Computed values

| compound | symmetry | functional | result | experimental value |
|---|---|---|---|---|
| WIn3O3F3 | #146 | DFT-r2SCAN | volumetric mass density 6.045 g/cm^3; avg. NN distance r_NN 2.149 angstrom; lattice constant a 6.602 angstrom; length of lattice vector c 13.83 angstrom; avg. distance from In to its 6 NNs 2.769 angstrom | - |
| cubic antiperovskite SnSr3O | - | DFT-PBEsol | volumetric mass density 4.972 g/cm^3; avg. NN distance r_NN 2.762 angstrom; lattice constant a 5.102 angstrom; avg. distance from Sn to its 12 NNs 3.607 angstrom | density 4.78 g/cm³ (perovskite type), a = 5.12 Å (perovskite type, X-ray diffraction) |
| TiV5Sn2O2 | Amm2 | DFT-r2SCAN | volumetric mass density 6.821 g/cm^3; avg. NN distance r_NN 2.162 angstrom; lattice constant a 7.940 angstrom; b 3.320 angstrom; length of lattice vector c 10.56 angstrom; avg. distance from Ti to its 2 NNs 2.026 angstrom | - |
| PtSn2Se2S4 | #8 | HSE06+D3 | volumetric mass density 5.742 g/cm^3; avg. NN distance r_NN 2.485 angstrom; lattice constant a 13.66 angstrom; b 3.657 angstrom; length of lattice vector c 8.641 angstrom; β angle of the conventional unit cell 105.7 ° | - |
| SiSO | I212121 | DFT-HSE06 | volumetric mass density 2.247 g/cm^3; avg. NN distance r_NN 1.792 angstrom; lattice constant a 4.802 angstrom; b 5.715 angstrom; length of lattice vector c 8.202 angstrom; avg. distance from S to its 2 NNs 2.112 angstrom | - |
| Sr2IrRhO8 | C2 | DFT-r2SCAN | volumetric mass density 5.615 g/cm^3; avg. NN distance r_NN 1.985 angstrom; lattice constant a 5.414 angstrom; length of lattice vector c 4.973 angstrom; β angle of the conventional unit cell 92.46 °; avg. distance from Rh to its 6 NNs 1.936 angstrom | - |
| InTlZn3Se6 | #146 | DFT-PBEsol | volumetric mass density 5.942 g/cm^3; avg. NN distance r_NN 2.472 angstrom; lattice constant a 6.940 angstrom; length of lattice vector c 19.88 angstrom; avg. distance from In to its 4 NNs 2.598 angstrom; avg. distance from Tl to its 4 NNs 2.661 angstrom | - |
| Hf7TiMo2Ir6 | C2 | DFT-r2SCAN | volumetric mass density 16.08 g/cm^3; avg. NN distance r_NN 2.780 angstrom; lattice constant a 6.550 angstrom; b 12.78 angstrom; length of lattice vector c 6.519 angstrom; β angle of the conventional unit cell 90.16 ° | - |
| VTiPb3SrO8 | #38 | DFT-r2SCAN | volumetric mass density 7.989 g/cm^3; avg. NN distance r_NN 2.115 angstrom; lattice constant a 5.523 angstrom; b 5.544 angstrom; length of lattice vector c 12.71 angstrom; avg. distance from V to its 6 NNs 1.935 angstrom | - |
| Au3CuNi2Pt6Co4 | #1 | DFT-PBEsol | volumetric mass density 16.57 g/cm^3; avg. NN distance r_NN 2.537 angstrom; lattice constant a 4.608 angstrom; b 5.433 angstrom; length of lattice vector c 9.603 angstrom; avg. distance from Cu to its 12 NNs 2.730 angstrom | - |
| Sn2AlCu7Pd2 | #44 | DFT-PBEsol | volumetric mass density 9.327 g/cm^3; avg. NN distance r_NN 2.575 angstrom; lattice constant a 3.823 angstrom; b 11.31 angstrom; length of lattice vector c 7.590 angstrom; avg. distance from Sn to its 12 NNs 2.726 angstrom | - |
| MgIn2S2Te2 | C2 | DFT-HSE06 | volumetric mass density 4.388 g/cm^3; avg. NN distance r_NN 2.568 angstrom; lattice constant a 8.394 angstrom; b 11.70 angstrom; length of lattice vector c 5.997 angstrom; β angle of the conventional unit cell 132.6 ° | - |
| AlIn5As3PSb2 | #6 | DFT-r2SCAN | volumetric mass density 5.208 g/cm^3; avg. NN distance r_NN 2.594 angstrom; lattice constant a 7.550 angstrom; b 4.356 angstrom; length of lattice vector c 10.67 angstrom; β angle of the conventional unit cell 90.02 ° | - |
| Pt3PdTe3Se5 | #146 | DFT-r2SCAN | volumetric mass density 9.396 g/cm^3; avg. NN distance r_NN 2.611 angstrom; lattice constant a 8.949 angstrom; length of lattice vector c 11.23 angstrom; avg. distance from Se to its 4 NNs 2.685 angstrom; avg. distance from Te to its 4 NNs 2.701 angstrom | - |
| ZrFeOs2B2 | Cmmm | DFT-PBEsol | volumetric mass density 12.74 g/cm^3; avg. NN distance r_NN 2.244 angstrom; lattice constant a 5.439 angstrom; b 8.829 angstrom; length of lattice vector c 2.981 angstrom; avg. distance from Fe to its 4 NNs 2.045 angstrom | - |
| Al2Co3Ag3 | #6 | DFT-PBEsol | volumetric mass density 8.415 g/cm^3; avg. NN distance r_NN 2.500 angstrom; avg. distance from Ag to its 13 NNs 2.828 angstrom | - |